With DFT-r2SCAN, we obtain for Ca3Au4Ge2 (space group C2/m) a formation energy of -0.74 eV/atom.